HISS gives a sulfur-for-silicon substitution in 4H-carborundum (Si_k site, net magnetic moment 0 μB when the charge is +2 and 1 μB when it is +1) (remark: the same atoms are lower as another defect; such values missed their lab check) an E$_{abs}$ for electron photoemission to the conduction band from q = +1 (vertical) of 2.85 eV and a vertical photoluminescence energy for hole capture at charge +1 of 0.83 eV.